r2SCAN+rVV10 with HSE06 band edges gives Ba vacancy in Ba4Bi2O (I4mm) (site 4b at 0 0.5 0.16, in the growth that favours it most) (remark: further charges may be stable) a defect formation energy E^f for a mid-gap Fermi level of 0.63 eV.
r2SCAN with HSE06 band edges gives the O self-interstitial (O$_\text{i}$) in O4 Sn1 Ti1 (I4$_1$md, #109) (at the allowed chemical potentials that minimize its formation energy) (remark: further charges may be stable) a defect formation energy E^f for a mid-gap Fermi level of 3.20 eV.